| crystal | case | method | remark | energy barrier for the surface reaction from the adsorbed initial state [eV] | transition-state energy referenced to the vapor-phase reactant [eV] |
|---|---|---|---|---|---|
| reaction Ru(C2H5)Cp(CO)2* → Ru(C2H5)(CO)2* + (Cp)* on Ru(0001) precovered with 7.5 H per nm² | cell cross-section 1.59 nm^2 | r²SCAN+rVV10//rev-vdW-DF2 | the same calculation in rev-vdW-DF2 missed its lab check on clean surfaces' barriers; DFT didn't follow the whole path | 0.58 | -2.50 |